First-principles data

Q: What does r2SCAN meta-GGA give for an O atom (bonded to 2 In, 1 Ga and 1 Zn; 3.60 Å from the defect) at an O vacancy (charge 0; the missing O was bonded to 2 In, 1 Ga and 1 Zn; nearest metals Ga at 1.5 Å, Zn at 1.8 Å, In at 2.0 Å, In at 2.5 Å and Zn at 3.3 Å) in a-InGaZnO₄ (cooling rate 3 K/ps) (remark: not checked against measurements; a learned potential made the glass; with the core hole its sign may differ)?
A: The initial-state ΔBE(O 1s) vs. the O mean in the defect-free film is 0.24 eV and the O 1s binding energy shift without final-state effects, relative to the same atom in the absence of the defect is 0.04 eV.

Task: estimate the r2SCAN meta-GGA result for an O atom (bonded to 4 In; 2.66 Å from the defect) at an O vacancy holding one H (charge -1; as H on metal; the missing O was bonded to 3 In; nearest metals In at 1.8 Å, In at 2.0 Å, In at 2.5 Å, Zn at 2.6 Å and In at 3.6 Å) in non-crystalline In–Ga–Zn oxide with [In]:[Ga]:[Zn] = 3:1:1 (remark: not checked against measurements; a learned potential made the glass; metals trap two of the electrons, and in HSE06 such forms are almost never as stable as charge +1; without the cell's charged background, about 0.2 eV higher per unit of positive charge; with the core hole its sign may differ).
Answer: initial-state ΔBE(O 1s) vs. the O mean in the defect-free film -0.02 eV and O 1s binding energy shift without final-state effects, relative to the same atom in the absence of the defect -0.11 eV

Q: What does r2SCAN meta-GGA give for an O atom (bonded to 1 Ga and 3 Zn; to 4 Zn without the defect; 2.38 Å from the defect) at an O vacancy (charge 0; the missing O was bonded to 2 Ga and 1 Zn; nearest metals Ga at 1.6 Å, Ga at 1.6 Å, Zn at 2.9 Å, Zn at 3.4 Å and Zn at 3.4 Å) in amorphous Ga-Zn oxide (Ga:Zn = 1:2) (remark: not checked against measurements; a learned potential made the glass; includes a lasting rearrangement of the glass; with the core hole its sign may differ)?
A: The initial-state ΔBE(O 1s) vs. the O mean in the defect-free film is 0.47 eV and the O 1s binding energy shift without final-state effects, relative to the same atom in the absence of the defect is 0.43 eV.

Q: What does r2SCAN meta-GGA give for an O atom (bonded to 1 In, 1 Ga and 1 Zn; 2.34 Å from the defect) at interstitial H (charge -1; as H on metal; nearest metals Ga at 1.6 Å, Zn at 1.9 Å, Zn at 2.3 Å, In at 3.0 Å and Zn at 3.2 Å) in non-crystalline In–Ga–Zn oxide with [In]:[Ga]:[Zn] = 1:1:2 (remark: not checked against measurements; a learned potential made the glass; usually not the lowest form at this charge; includes a lasting rearrangement of the glass; without the cell's charged background, about 0.2 eV higher per unit of positive charge; with the core hole its sign may differ)?
A: The initial-state ΔBE(O 1s) vs. the O mean in the defect-free film is -0.09 eV and the O 1s binding energy shift without final-state effects, relative to the same atom in the absence of the defect is -0.45 eV.

Q: What does r2SCAN meta-GGA give for an O atom (bonded to 3 In; 2.90 Å from the defect) at interstitial H (charge -1; as a hydroxyl; nearest metals In at 2.4 Å, In at 2.5 Å, In at 2.6 Å, In at 2.7 Å and In at 2.9 Å) in non-crystalline In–Ga–Zn oxide with [In]:[Ga]:[Zn] = 10:1:1 (remark: not checked against measurements; a learned potential made the glass; the structure isn't a minimum in HSE06; it may ionize in a larger cell; metals trap two of the electrons, and in HSE06 such forms are almost never as stable as charge +1; includes a lasting rearrangement of the glass; without the cell's charged background, about 0.2 eV higher per unit of positive charge; with the core hole its sign may differ)?
A: The initial-state ΔBE(O 1s) vs. the O mean in the defect-free film is 0.04 eV and the O 1s binding energy shift without final-state effects, relative to the same atom in the absence of the defect is 0.06 eV.

Q: What does r2SCAN meta-GGA give for an O atom (bonded to 1 In, 1 Ga and 2 Zn; 2.94 Å from the defect) at an O vacancy holding one H (charge +1; as H on metal; the missing O was bonded to 3 In and 1 Zn; nearest metals Zn at 1.9 Å, In at 2.1 Å, In at 2.5 Å, In at 2.6 Å and Zn at 3.5 Å) in non-crystalline In–Ga–Zn oxide with [In]:[Ga]:[Zn] = 2:1:1 (remark: not checked against measurements; a learned potential made the glass; without the cell's charged background, about 0.2 eV higher per unit of positive charge; with the core hole its sign may differ)?
A: The initial-state ΔBE(O 1s) vs. the O mean in the defect-free film is -0.15 eV and the O 1s binding energy shift without final-state effects, relative to the same atom in the absence of the defect is 0.11 eV.

Task: estimate the r2SCAN meta-GGA result for an O atom (bonded to 2 In and 2 Zn; 2.54 Å from the defect) at an O vacancy holding one H (charge +1; as H on metal; the missing O was bonded to 4 In; nearest metals In at 2.1 Å, In at 2.2 Å, In at 2.2 Å, In at 2.4 Å and Zn at 3.5 Å) in amorphous In-Zn oxide (In:Zn = 1:1) (remark: not checked against measurements; a learned potential made the glass; without the cell's charged background, about 0.2 eV higher per unit of positive charge; with the core hole its sign may differ).
Answer: initial-state ΔBE(O 1s) vs. the O mean in the defect-free film 0.38 eV and O 1s binding energy shift without final-state effects, relative to the same atom in the absence of the defect 0.26 eV